Computed values

Cs7I24Pd4Sr in Fmm2, #42 was studied in HSEsol, where its net moment equals 0.0 μB per atom.

Br6HfTl2 in R-3, #148 was studied in HSE, where its calculated band gap equals 4.1 eV.

A dilute F solute in delta′-NbN in P63/mmc was studied in r²SCAN, where its heat of solution of F on N's site equals -0.54 eV, its heat of solution of F on N's site at saturation equals 3.48 eV and its change of volume by one atom of F on N's site equals 4.3 Å³.

Within r²SCAN, GaRh2Y2 in Immm, #71 is found to have a volume of 20 Å³ per atom.